DFT results

formula, space group, case, theory, "magnetic ions' share of the states at the poorer edge of the gap by DMFT, taken as 0 if there is no gap or a wide band sets it [%]"
Cr2MnK2S6, C2/m, "double counting: following, kelvin: 600", r²SCAN+DMFT at 600 K, 42